Simulation summary

[r²SCAN] Ga2Se2Te in No. 109, Ni substitutional on Ga, substitution level 1/16: substitution energy = 1.99 eV
[HSE06] Nb4IrPd3Si4 in No. 6, Ge substitutional on Si (site 4 of 4), substitution level 1/8: substitution energy = 0.82 eV